First-principles data

MgPd6Ga8 in R-3 | DFT (PBEsol) (remark: without LO-TO splitting) | highest zone-center phonon frequency: 324 cm⁻¹
SmMoO$_4$Cl in C2/m | DFT (PBEsol) | calculated widest gap near the Fermi level: 2.089 eV | calculated gap between filled and empty levels: 0.000 eV
Ga$_8$P$_5$Sb$_3$ in R3, neutral antisite antimony on the gallium sublattice (next to 4 P), 32-atom cell | HSE06 hybrid DFT | calculated widest gap near the Fermi level: 0.439 eV | calculated gap between filled and empty levels: 0.439 eV
Ti$_3$Ag$_2$Al in P4/mmm | r2SCAN meta-GGA | volume: 16.7 Å³ per atom
chalcopyrite copper gallium diselenide, (110) surface plane, 4.0 Å film | LDA+U | calculated smallest direct gap: 2.049 eV [observed: bulk CuGaSe2 (I-42d): band gap = 1.69 eV (single crystal, listed with 7.7 K photoluminescence data)]
MgCoO3 in R-3, (0001) surface, 9.0 Å film | PBEsol+DMFT | largest lasting moment of a d shell in the paramagnet: 0.980 μB | largest instantaneous moment of a d shell: 1.565 μB
ZnO2 in Pa-3 | WC (remark: doubtful: the pseudopotential, basis or grid may have caused an error) | shear modulus (Hill average): 79.37 GPa | Young's modulus (Hill average): 207.1 GPa | elastic constant C11: 280.2 GPa | elastic constant C12: 124.5 GPa | elastic constant C44: 80.40 GPa
BaScP in P4/nmm, (101) surface plane, 7.8 Å film | DFT-LDA | density of states within about 0.2 eV of the Fermi level: 1.186 states/eV per atom
LiZrRhPb in F$\bar{4}$3m, (110) surface plane, 11.5 Å film | HSE06 hybrid DFT | ionization potential: 3.26 eV
MgAgCl$_3$ in P2$_1$/m, (110) surface plane, 13.1 Å film | HSE06 hybrid DFT | electron affinity: 3.51 eV
ZrRuIrRh in Pmmm | r2SCAN meta-GGA | density of states within about 0.4 eV of the Fermi level: 0.921 states/eV per atom | energy of mixing from ZrRuIr2 and ZrRuRh2 in the P4/mmm structure: -3.829 meV/atom
Zr2CoS4 in Cm, P substituting for S (site 4 of 4), 12.5% P | r2SCAN+rVV10 | density of states within about 0.4 eV of the Fermi level: 0.238 states/eV per atom | spin polarisation near the Fermi level: -56.90 % | net spin moment of the cell: 3.023 μB | largest spin moment on one atom: 1.696 μB
Dion–Jacobson layered perovskite Nb₂BiCsO₇, neutral Nb vacancy, 44-atom supercell, elemental reference states | DFT (PBEsol) (remark: doubtful) | formation energy: 12.31 eV
TaAsTe in Immm, (001) surface plane, 19.3 Å film | BLYP (remark: doubtful: it includes the strain energy of another functional's geometry) | surface energy: 0.56 J/m²
V5Au in Cmmm | HSE06 hybrid DFT | calculated band gap: 0.00 eV
Ga$_2$Al$_4$P$_3$Sb$_3$ in Pm, neutral antisite aluminum on the antimony sublattice (next to 4 Al), 48-atom cell, from the pure elements | PET-MAD-S 1.6 (machine-learned potential) | formation energy: 2.24 eV
TaAs2, (101) film, about 10 Å thick, with Ge for the outermost As | r2SCAN meta-GGA | density of states within about 0.2 eV of the Fermi level: 0.349 states/eV per atom
BaCaZnAs2 in Cmc21 | HSEsol | calculated smallest direct gap: 1.172 eV
Zr$_2$Pt$_3$Si$_4$ in P2$_1$/c, neutral antisite silicon on the platinum sublattice (7-fold site), 36-atom cell, from the pure elements | HSE06 hybrid DFT (remark: doubtful: it includes the strain energy of another functional's geometry) | formation energy: 2.46 eV
Ba$_2$RuInO$_6$ in Fm$\bar{3}$m | PBEsol+DMFT (remark: not the ground state) | largest lasting moment of a d shell in the paramagnet: 2.386 μB | largest instantaneous moment of a d shell: 2.697 μB
D022 tantalum trialuminide, titanium incorporated on the aluminum sublattice (site 1 of 2), 1 in 27 | DFT (PBEsol) | density of states within about 0.4 eV of the Fermi level: 0.259 states/eV per atom
CsVS$_2$ in C2/c | DFT-LDA (remark: doubtful: it includes the strain energy of another functional's geometry) | formation energy: -1.20 eV per atom
8H-silicon carbide, tin incorporated on the silicon sublattice (site 4 of 4), 3.12% Sn | HSE06 hybrid DFT | lattice constant a: 3.089 Å | lattice constant c: 20.20 Å | mean distance from the doped site to its 4 nearest neighbours: 2.067 Å | change in volume per atom: 1.489 %
Mo5RuPtAl in Pmm2, neutral Ru vacancy, 32-atom cell, from the pure elements | HSE06 hybrid DFT (remark: doubtful: it includes the strain energy of another functional's geometry) | formation energy: 3.11 eV